DFT results

Ag12In3Au (space group Fmm2, no. 42) / SG4 / density of states within about 0.4 eV of the Fermi level: 0.292 states/eV per atom
HfZrSe2Te2 (space group Cm, no. 8) / r²SCAN+D3(BJ) / density of states within about 0.4 eV of the Fermi level: 0.166 states/eV per atom
LaFe2Ga9 (space group P6/mmm), neutral Ga interstitial, 24-atom cell / DFT (PBEsol) / density of states within about 0.4 eV of the Fermi level: 0.365 states/eV per atom
Nb4AuSiC2 (space group P-6m2) / HSE12s / density of states within about 0.4 eV of the Fermi level: 0.383 states/eV per atom